Calculated properties

Formula, Symmetry, Case, Method, Remark, Result, experiment
In2GeF6, "C2/m, No. 12", -, PBEsol, -, mean distance from the Ge site to its 6 nearest neighbours 1.829 Å, -
Sc2Ga4AlInO12, C2, -, HSE06, -, calculated smallest direct gap 4.596 eV, -
Ru2CoSi, F-43m, -, r2SCAN, -, calculated band gap 0.00 eV, -
ordered Mg0.5Hg0.5SnSb2, "I-4, No. 82", -, HISS, -, mean electron effective mass 0.03 electron masses, -
Fe2Co2Al intermetallic, "R-3m, No. 166", -, PBEsol, -, lattice constant a 3.953 Å; lattice constant c 12.34 Å; density 7.653 g/cm³; mean distance to the nearest neighbour 2.410 Å, -
indium tantalum vanadium oxide In6TaVO8, "Pmm2, No. 25", -0.8% (001) biaxial strain, PBEsol, -, volume 18.5 Å³ per atom, -
rubidium scandium bismuth selenide Rb2Sc2Bi2Se, "I4/mmm, No. 139", -, PBEsol+SOC, -, density of states within about 0.2 eV of the Fermi level 0.226 states/eV per atom, -
Cs2TeCl4I2, "I4/m, No. 87", -, LDA, -, calculated band gap 1.63 eV, -
neptunium diboride, "P6/mmm, No. 191", -, PBEsol, -, net magnetic moment 0.00 μB per atom, "saturation moment per atom 0.1 μB (AlB2 type, approximate, magnetization)"
Sb2CuCS2, "P3m1, No. 156", -, SevenNet-0 (machine-learned potential), doubtful: it relaxed to a cell whose proportions differ from the given one's by over 8%, lowest optical phonon at the zone centre (negative if imaginary) -55.40 cm⁻¹, -
Cd4RbP2As, "R-3m, No. 166", -, mBEEF, -, formation energy -0.27 eV per atom, -
C4H21NO6, "P21/m, No. 11", external pressure of 1 GPa, HSE06+D3(BJ), -, mean electron effective mass 0.88 electron masses, -
C32H34N2O2S2, "P-1, No. 2", external pressure of 1.5 GPa, PET-OMat-S+D3(BJ) (machine-learned potential), without LO-TO splitting, highest zone-center phonon frequency 3169 cm⁻¹, -
ordered In0.25Ga0.75Ni, "R-3m, No. 166", "ε_[11-20] = +4.5%, uniaxial", PBEsol, -, volume 12.9 Å³ per atom, -
beryllium cadmium zinc selenide BeCdZnSe3, "Imm2, No. 44", -, HSE06, -, longest distance from Be to its first shell of neighbours 2.303 Å, -
NbSn2S2Se4, P3m1, -, rev-vdW-DF2, -, density of states within about 0.2 eV of the Fermi level 0.484 states/eV per atom, -
Fe2NiSn3, Cmmm, -, PET-OMat-S (machine-learned potential), -, formation energy -0.05 eV per atom, -
AlAgSTe, "C2, No. 5", "ordered, space group C2", mBJ, -, hole mass (harmonic mean over directions) 0.781 m_e, -
ScTiN2, P4/mmm, -, RPA@r2SCAN, -, formation energy -1.89 eV per atom, -
ordered Sr0.5Ca0.5Ag2GeS4, "P222, No. 16", -, HSE06, -, formation energy -0.81 eV per atom, -
zinc chromium sulfide Zn2CrS4, "P1, No. 1", -, rev-vdW-DF2, not the ground state, density 3.500 g/cm³; mean distance to the nearest neighbour 2.218 Å; lattice constant a 6.160 Å; lattice constant b 6.292 Å; lattice constant c 7.800 Å, -
Pd3Au3In2 intermetallic, "Pmmm, No. 47", "ε_[001] = -0.5%, uniaxial", PBEsol, "doubtful: the k-mesh, or the interpolation on it, may be too coarse", density of states within about 0.2 eV of the Fermi level 0.374 states/eV per atom, -
tin silicide SnSi5, "C222, No. 21", -, r2SCAN, -, hole mass (harmonic mean over directions) 0.195 m_e, -
tetragonal CHN, -, external pressure of 2 GPa, HSE06+D3, -, calculated band gap 8.02 eV, -
indium gallium scandium nitride In4GaScN6, "P3, No. 143", -, GFN1-xTB (tight binding), -, volume 13.7 Å³ per atom, -
nickel copper oxide Ni3CuO, "Pm-3m, No. 221", -, RPA@PBEsol, doubtful: it includes the strain energy of another functional's geometry, formation energy -0.13 eV per atom, -
AlIn5As2P4, "P1, No. 1", -0.5% (010) biaxial strain, HSE06, -, mean electron effective mass 0.09 electron masses, -
C38H40Cl6N6O2S2, "P-1, No. 2", -, DD-r2SCANH, -, calculated smallest direct gap 1.275 eV, -
MgSO, "Imm2, No. 44", -, r2SCAN+D3(BJ)-ATM, -, volume 14.4 Å³ per atom, -
beta-cobalt pyrophosphate, -, moments aligned ↑↑↓, PBEsol, -, mean distance to the nearest neighbour 1.622 Å, -
ordered PbMnS0.5Te1.5, "C2/m, No. 12", -, LDA, not the ground state, largest spin moment on one atom 4.489 μB, -
In3P2Sb, "I4/mmm, No. 139", external pressure of 1 GPa, HSE06, -, volume 22.9 Å³ per atom, -